First-principles data

[r2SCAN] lead carbonate (PbCO3) in R3m, No. 160: net spin moment = 0.0 μ_B/atom